First-principles data

HSE06 on r²SCAN geometries gives a Zn atom (bonded to 4 O at 1.93 to 2.07 Å) in amorphous InGaZnO$_{4}$ (non-defective cell, melt-quench realization 6) (remark: such values missed their lab check; a learned potential made the glass) a C_Q (e²qQ/h) of ⁶⁷Zn of 19.7 MHz.